Simulation summary

Formula	Case	Method	Remark	Result
In impurity at the Σ9 (221)[1-10] symmetric tilt grain boundary in face-centered cubic Cu	one solute atom per 0.77 nm²	RPBE	only its sign in r2SCAN was checked against measurements	Rice-Wang change in the work of separation per solute atom (negative if embrittling) (solute left where the cleavage finds it) -0.71 eV
Zr-doped Σ5 (310)[001] symmetric tilt grain boundary of bcc Mo	one solute atom per 0.78 nm²	PBEsol	only its sign in r2SCAN was checked against measurements	Rice-Wang change in the work of separation per solute atom (negative if embrittling) (solute at its most stable site on either fracture surface) -0.84 eV
Zn at the Σ13 (31-40)[0001] STGB in hcp Ru	one solute atom per 0.83 nm²	r2SCAN	only its sign was checked against measurements; the host has moments that may be an artifact	Rice-Wang change in the work of separation per solute atom (negative if embrittling) (solute left where the cleavage finds it) -0.96 eV; change in the work of separation per area (solute left where the cleavage finds it) -0.19 J/m²